When thortveitite-type In2Si2O7 (-1.6% [001] uniaxial strain) is calculated with GGA-PBEsol (remark: doubtful), the hole conductivity effective mass (directional harmonic mean) is 1.956 mₑ.